Computed values

When a ZnSnSb₂(100) (I4̄2d)/CuAlO₂(011̄2) (R3̄m) stack is calculated with r²SCAN+rVV10, the work of separation is 0.38 J/m², the shortest distance across is 2.80 Å and the interface dipole is -0.04 eV.
When a Ni₃P(110) (I4̄)/Li₃P(0001) (P6₃/mmc) stack is calculated with r²SCAN+rVV10, the shortest distance across is 2.27 Å and the interface dipole is 2.57 eV.
When a CuScS₂(112̄0) (P3m1)/CuRhO₂(011̄2) (R3̄m) stack is calculated with r²SCAN+rVV10, the work of separation is 1.37 J/m², the shortest distance across is 2.00 Å and the interface dipole is 0.07 eV.
When the Ge(110)/Pt₅Ga₃ interface is calculated with r²SCAN with HSE06 band edges (remark: this method failed its lab check), the electron barrier is 0.69 eV and the hole barrier is -0.03 eV.
When the interface of Ga₀.₅₆₂₅Al₀.₄₃₇₅As with In₀.₁₈₇₅Al₀.₈₁₂₅As₀.₉₃₇₅P₀.₀₆₂₅, strained to GaAs (001) is calculated with HSE06 + spin-orbit coupling, the electron barrier from the first layer into the second is -0.223 eV, the hole barrier from the first layer into the second is 0.182 eV, the theoretical first layer's gap is 1.916 eV and the theoretical second layer's gap is 1.875 eV.
We ran r²SCAN+rVV10 on the Mg(0001)–single-layer MoS₂ interface and found that its unrelaxed work of separation is 0.646 J/m², its spacing is 2.654 Å, its work function of the contact is 3.953 eV and its change of vacuum level on adding the sheet is 0.702 eV.
We ran r²SCAN+rVV10 with HSE06 band edges on a PtTeS/phosphorene van der Waals heterostructure (remark: unreliable, as it has next to no gap) and found that its electron barrier from the lower sheet into the upper is -1.153 eV.
When ZnS(101̄0) (P6₃mc) [4H polytype] grown on KMgH₃(100) (Pm3̄m) is calculated with r²SCAN+rVV10 with HSE06 band edges, the valence offset (film less substrate) is -0.23 eV and the conduction offset (film less substrate) is -0.40 eV.
We ran r²SCAN+rVV10 with HSE06 band edges on W(110) on BaWO4(101) (scheelite structure) and found that its electron barrier is 1.86 eV.
When a KN₃(001) (I4/mcm)/InGaAs₂(100) (P4̄m2) [zincblende (110)] stack is calculated with r²SCAN+rVV10, the work of separation is 0.52 J/m², the shortest distance across is 2.08 Å and the interface dipole is -0.75 eV.
We ran r²SCAN+rVV10 on a Co₂MnSi(111) (Fm3̄m)/LaNbO₄(221̄) (C2/c) stack and found that its shortest distance across is 1.93 Å and its interface dipole is 0.46 eV.
We ran r²SCAN+rVV10 with HSE06 band edges on RbCl(100) (Fm3̄m) grown on AgAlTe₂(101) (I4̄2d) and found that its valence offset (film less substrate) is -3.23 eV and its conduction offset (film less substrate) is 1.10 eV.